First-principles data

* (101) surface of α-cristobalite SiO₂ with 4.9 Q³ silanols/nm², gain peak (mostly the O-H stretch of OH bonded to Si) in the infrared difference spectrum (after less before, reacting groups only, field normal to the surface, 20 cm-1 line width) of the step O-H* + SiH2I2 → O-SiH2I* + HI, A_cell = 1.6 nm²: r2SCAN+rVV10 (remark: not checked against measurements; the product may have lower forms) gain in integrated IR intensity per cell, taken as that of one line of matching height 37 km/mol